Simulation summary

According to r2SCAN+U, MnGaF₅ [C2/c, #15] has a calculated bandgap of 3.8 eV.
At the HSE06 fit to orders, Monte Carlo level, Bi2Fe2Al2O9 [Pbam] (couplings: orders-hse06, transition: Néel, kelvin: 300) (remark: classical, and 33 K with the quantum factor) shows a Néel temperature from HSE06 energy mapping of 23 K.
At the the RPA on formation and cohesion (on r2SCAN's orbitals) level, Li₂PtIn₈ [P4/mmm, #123] shows an E_coh (RPA) of 2.81 eV/atom.
At the r²SCAN level, LiNiSn [P6₃/mmc, #194] shows a ρ_calc of 6.74 g/cm³, an energy above the convex hull of competing phases of 24 meV/atom, a crystal binding energy relative to isolated atoms of 3.46 eV/atom and an electronic density of states at the Fermi level N(E_F) of 0.36 per eV per atom.
At the the RPA on formation and cohesion (on r2SCAN's orbitals) level, α-tin monosulfide [Pnma, #62] shows an E_coh (RPA) of 3.55 eV/atom. As measured, it has a cohesive energy of 682 kJ/mol (heats of formation).
According to derived from DFT (r2SCAN), pyrochlore yttrium dititanate has a band gap of the r2SCAN starting point for G0W0 of 3.33 eV.
According to r²SCAN, NaAgS₅ [P2/c, #13] has a heat of formation of -0.3 eV/atom.
According to r²SCAN, the (21-30) facet of chromium(II) sulfide [P6₃/mmc, #194] has a surface energy of 0.7 J/m^2.